Calculated properties

When Sc incorporated on the Mg sublattice (Sc_Mg) in MgInAlO4 [R3m] (1 out of 4) is calculated with PBE, the substitution energy E_sub is -0.52 eV. We ran r2SCAN on TiNbC2 [P4/mmm] and found that its bulk modulus B0 is 290 GPa.